DFT results

* amorphous indium gallium zinc oxide with an atomic ratio of In:Ga:Zn = 2:1:1, O atom (bonded to 3 In and 1 Zn; 3.19 Å from the defect) at an O vacancy with one H 3.1 Å away (charge -1; as H on metal; the missing O was bonded to 1 Ga and 2 Zn; the metals nearest to the vacant site are Zn at 1.6 Å, Ga at 1.6 Å, Zn at 2.2 Å, Zn at 2.6 Å and In at 3.3 Å): HSE06 on r2SCAN geometries (remark: such values missed their lab check; a learned potential made the glass; the structure isn't a minimum in HSE06; it may ionize in a larger cell; metals trap two of the electrons, and in HSE06 such forms are almost never as stable as charge +1) quadrupole coupling C_Q of ¹⁷O 5.07 MHz